DFT results

beta-gallium oxide, oxygen-site fluorine next to oxygen-site nitrogen (F_O–N_O), charge +1, spin 1/2, on the O site with 3 Ga at a mean 1.91 Å and the O site with 3 Ga at a mean 1.87 Å, about C1 symmetry, nucleus: Ga with 3 O at 1.83 to 1.86 Å and 1 N at 1.89 Å, 1.89 Å from the atom with the most spin by PBEsol on HSE06 geometries (remark: the isotropic part lacks core polarization) → isotropic ⁶⁹Ga hyperfine coupling a -107 MHz, axial ⁶⁹Ga hyperfine coupling b (A∥ = a + 2b) 2.70 MHz
wurtzite gallium nitride, gallium-site iron next to a nitrogen-site vacancy (Fe_Ga–V_N), charge +3, spin 5/2, about C3v symmetry, nucleus: Ga with 4 N at 1.93 to 1.97 Å, 3.29 Å from the atom with the most spin, mean of 6 alike by r²SCAN on HSE06 geometries (remark: the isotropic part lacks core polarization; in a test radical the isotropic part was over 25% off the all-electron value) → isotropic ⁶⁹Ga hyperfine coupling a 11.3 MHz, axial ⁶⁹Ga hyperfine coupling b (A∥ = a + 2b) 1.39 MHz